According to WC, MnS (space group P63/mmc) (remark: doubtful) has an average DOS within approximately ±0.2 eV of the Fermi level of 0.092 states/eV per atom.
According to r²SCAN+rVV10, ScNbS₄ (space group #187) has an average DOS within approximately ±0.2 eV of the Fermi level of 0.596 states/eV per atom.